Q: What does r²SCAN give for substitutional Ta on Mo sites at the (112)[1-10] symmetric tilt grain boundary of C11b-MoSi2 (substituting on the most open Mo site, one solute atom per 0.82 nm²) (remark: not checked against measurements)?
A: The energy change on moving the solute from a substitutional site in bulk MoSi2 to the segregation site is -0.75 eV.